r2SCAN+rVV10 gives HfCp2Cl2 adsorbed on amorphous SiO2 with 2.1 OSiMe3 and 2.1 OH per nm² (associative (non-dissociative) adsorption at 0.69 nm⁻²) (remark: one small patch, and a learned potential made the glass; the surface is metastable, as it has a lower form) a shortest hydrogen bond (O-H···Cl, from the surface's H to the acceptor) of 2.23 Å, a largest change in Hf-Cl bond length on adsorption of 0.054 Å, a largest change in Hf-C bond length on adsorption of -0.041 Å and a largest change in C-C bond length on adsorption of 0.013 Å.